Computed values

cubic W31Ti in Fm-3m, #225 was studied in DFT-r2SCAN, where its bulk modulus equals 316 GPa.
trigonal Bi3SbTe2 in P3m1, #156 was studied in r²SCAN+rVV10, where its bulk modulus equals 36 GPa.
Within DFT-r2SCAN, orthorhombic Rb2SiAs2 in Ibam, #72 is found to have a bulk modulus of 21 GPa.
Cu4ZrS4 in I-42m was studied in DFT-r2SCAN, where its bulk modulus equals 80 GPa.